- stack of 6 WSe₂ monolayers in AbA/BcB/AbA/BcB/CaC/AbA order from the bottom, stacking listed bottom to top, anions in uppercase: r2SCAN+rVV10 (remark: not checked against measurements) share of the VBM partial charge density in layer 6 from the bottom 14 %, conduction band edge at a fraction 0.56 of the path from Γ to K with respect to the vacuum level above the slab -3.932 eV, projected weight of the lowest-energy conduction band state on layer 1 from the bottom 9 %, projected weight of the lowest-energy conduction band state on layer 2 from the bottom 22 %, projected weight of the lowest-energy conduction band state on layer 3 from the bottom 37 %, projected weight of the lowest-energy conduction band state on layer 4 from the bottom 23 %